Computed values

1. Ag4AlIn3Te8 in C2: RPBE (remark: doubtful: it includes the strain energy of another functional's geometry) energy of mixing ΔE_mix (reference states: AgInTe₂ and AgAlTe₂, both in space group I4̄2d) 0.354 meV atom⁻¹